First-principles data

ZnInGa in C2/m
functional: hybrid DFT (HSE06)
remark: doubtful: it includes the strain energy of another functional's geometry
formation energy per atom: 0.06 eV/atom